WNCl3 (P-1) by r2SCAN+rVV10 → hole mass (at 5° from c) 1.1 m_e, hole mass (at 7° from b) 4.4 m_e, hole mass (at 6° from the normal to the bc plane) 32 m_e
CrSiS3 (R-3) by r2SCAN+rVV10 → hole mass (in the ab plane) 4.8 m_e, hole mass (along c) 4.0 m_e
TiNiO3 (P1) by r2SCAN+U → hole mass (at 5° from the normal to the bc plane) 4.4 m_e, hole mass (at 12° from [01−1]) 18 m_e, hole mass (at 12° from [011]) 20 m_e
MgLiKCl4 (P21/m) by r2SCAN+rVV10 → hole mass (along b) 0.74 m_e, hole mass (at 4° from a) 5.2 m_e, hole mass (at 4° from the normal to the ab plane) 42 m_e
CsCaI2Cl (P4/mmm) by r2SCAN+rVV10 → hole mass (in the ab plane) 0.81 m_e, hole mass (along c) 21 m_e
Yb2Na2B2TeO10 (P21/c) by r2SCAN → hole mass (at 6° from c) 30 m_e
CdRb2Cs2As2 (R-3m) by r2SCAN+rVV10 → hole mass (in the ab plane) 1.8 m_e, hole mass (along c) 1.2 m_e
NdPrTl2S4 (P2/m) by r2SCAN+rVV10 → hole mass (normal to the ab plane) 0.23 m_e, hole mass (along b) 0.49 m_e, hole mass (along a) 0.49 m_e
C5H7N5O2S (P21/c) by r2SCAN+rVV10 → hole mass (at 2° from c) 20 m_e, hole mass (along b) 30 m_e
ReBaLi3N3 (R-3) by r2SCAN → hole mass (in the ab plane) 0.95 m_e, hole mass (along c) 5.5 m_e
V3S5 (P1) by r2SCAN → hole mass (at 35° from the normal to the ab plane) 1.8 m_e, hole mass (at 7° from the normal to the bc plane) 3.2 m_e, hole mass (at 29° from b) 22 m_e
Hg2MoO6Se (Pbcm) by r2SCAN → hole mass (along c) 1.9 m_e, hole mass (along a) 2.7 m_e, hole mass (along b) 3.4 m_e
C3H8N2O (P21/c) by r2SCAN+rVV10 → hole mass (along b) 8.0 m_e, hole mass (at 4° from the normal to the bc plane) 18 m_e
C7H4IN (P21/c) by r2SCAN+rVV10 → hole mass (along b) 1.8 m_e, hole mass (at 10° from a) 9.6 m_e
CuK2P2O7 (Pnma) by r2SCAN → hole mass (along b) 15 m_e
C6H18Mn2O16 (P-1) by r2SCAN+U+rVV10 → hole mass (at 13° from c) 5.1 m_e, hole mass (at 15° from the normal to the bc plane) 37 m_e
PdCs2I2Br2 (Pmm2) by r2SCAN+rVV10 → hole mass (along b) 1.4 m_e, hole mass (along c) 2.3 m_e, hole mass (along a) 4.3 m_e
BaGePoO6 (P-6c2) by r2SCAN → hole mass (in the ab plane) 3.1 m_e, hole mass (along c) 1.7 m_e
CsPaBr6 (R-3m) by r2SCAN+rVV10 → hole mass (in the ab plane) 2.3 m_e, hole mass (along c) 2.0 m_e
Cr2GaKO8 (P-3) by r2SCAN → hole mass (in the ab plane) 4.0 m_e, hole mass (along c) 3.3 m_e
C6H18N8O6S2 (P-1) by r2SCAN+rVV10 → hole mass (at 7° from c) 9.8 m_e, hole mass (at 7° from the normal to the bc plane) 30 m_e
Tl2SiSeS2 (P-1) by r2SCAN+rVV10 → hole mass (at 5° from a) 0.31 m_e, hole mass (at 20° from the normal to the ac plane) 2.7 m_e, hole mass (at 18° from [01−1]) 3.4 m_e
Cu2ScO4 (I41/a) by r2SCAN → hole mass (in the ab plane) 8.1 m_e, hole mass (along c) 7.1 m_e
Mg3Fr2F8 (C2/m) by r2SCAN → hole mass (at 5° from the normal to the bc plane) 3.2 m_e, hole mass (along b) 5.7 m_e, hole mass (at 5° from c) 8.1 m_e